compound  system  theory  remark  quadrupole coupling C_Q of ¹⁷O [MHz]
amorphous InGaZnO4 with a low mass density of 5.53 g cm⁻³  O atom (bonded to 2 Ga and 1 Zn; 3.17 Å from the defect) (the lower in coupling of 2 such) at an O vacancy (charge +2; the missing O was bonded to 1 In and 2 Ga; nearest metals In at 2.3 Å, Ga at 2.5 Å, Zn at 2.9 Å, Ga at 3.1 Å and Ga at 3.5 Å)  HSE06 on r2SCAN geometries  such values missed their lab check; a learned potential made the glass  5.36